First-principles data

crystal, symmetry, theory, remark, electron effective mass [m₀]
Cs2AlGaC4O12, P-1, LDA, doubtful, 1.34